When the (01$\bar{1}$1) hexagonal lanthanum sesquioxide surface (space group P$\bar{3}$m1) is calculated with DFT-r2SCAN (remark: on (01−11), O next to La, H to O), the r²SCAN co-adsorption energy of adjacent H$_2$O fragments is -1.43 eV.

We ran DFT-r2SCAN on the (111) FeNiB surface (space group Fmmm) (remark: on (111), O next to Fe and Ni, H to B, Fe and Ni) and found that its r²SCAN co-adsorption energy of adjacent H$_2$O fragments is -0.70 eV.

When the (10$\bar{1}$1) Ni$_5$Pt$_3$ surface (space group R$\bar{3}$m) is calculated with DFT-r2SCAN (remark: on the Ni3Pt side of (10−11), next to Ni and Pt), the r²SCAN co-adsorption energy of adjacent H$_2$O fragments is -0.66 eV.

We ran DFT-r2SCAN on the (0001) Zr$_{14}$N$_{15}$ surface (space group P$\bar{3}$m1) (remark: on (0001), O next to Zr, H to N) and found that its r²SCAN co-adsorption energy of adjacent H$_2$O fragments is -1.32 eV.

We ran DFT-r2SCAN on the (101) surface of MnP-type WP (space group Pnma) (remark: on (101), O next to W, H to P) and found that its r²SCAN co-adsorption energy of adjacent H$_2$O fragments is -0.65 eV.

When the (011) surface of Ni26Pt5AuGe29Si2B (space group Pm) is calculated with DFT-r2SCAN (remark: on the Ge7B side of (011), O next to B, H to Ni and Pt), the r²SCAN co-adsorption energy of adjacent H$_2$O fragments is -1.52 eV.

When the (0001) Au$_3$Ti$_6$N$_4$ surface (space group P3m1) is calculated with DFT-r2SCAN (remark: on the second side of (0001), O next to Au, H to Au and Ti), the r²SCAN co-adsorption energy of adjacent H$_2$O fragments is 0.41 eV.

We ran DFT-r2SCAN on the (001) Ni$_3$Sn$_2$ surface (space group Pnma) (remark: on (001), nearest to Ni and Sn) and found that its r²SCAN co-adsorption energy of adjacent H$_2$O fragments is -0.66 eV.